DFT results

Q: What does HSE06 give for tetragonal γ-LiAlO2?
A: The theoretical least direct gap is 6.55 eV and the theoretical band gap with spin-orbit coupling is 6.55 eV.

Task: estimate the HSE06 result for C5H7ClN2O3S (space group P21/c).
Answer: theoretical least direct gap 5.10 eV and theoretical band gap with spin-orbit coupling 5.09 eV

Q: What does HSE06 give for Ba2Hf3S8 (space group C2/m)?
A: The theoretical least direct gap is 2.71 eV, the theoretical band gap with spin-orbit coupling is 2.61 eV and the theoretical least direct gap with spin-orbit coupling is 2.68 eV.

Task: estimate the HSE06 result for C18H8BrClF2O3 (space group P-1).
Answer: theoretical least direct gap 2.89 eV and theoretical band gap with spin-orbit coupling 2.89 eV